Calculated properties

[HSEsol] orthorhombic CsO3V [No. 57], (010) facet, 6.1 Å film: IP = 7.03 eV
[N12-SX] Ba2OsH6 [Fm-3m], (111) surface, 18.4 Å film: IP = 3.02 eV
[mTASK] rhombohedral PtS6SnTi [No. 146], sheet, 2 layers (remark: doubtful: the cells may differ in a second way, such as a distortion that only some of them made, so their differences needn't come from the stated change): IP = 6.81 eV
[HSE06] F7In3Se, Br substitutional on F (Br_F) (site 1 of 3) in a sheet, 1 in 21 (remark: doubtful): IP = 8.34 eV
[HSE06] Gd2S3-type O3Y2, (001) facet, 6.4 Å film: IP = 8.27 eV
[HSE06] tetragonal N2OZr2 [No. 139], (101) facet, 3.8 Å film: IP = 5.76 eV
[r²SCAN] I2OTa, sheet: IP = 5.28 eV
[r²SCAN] monoclinic BiOsSe [No. 14], (010) facet, 16.0 Å film: IP = 4.58 eV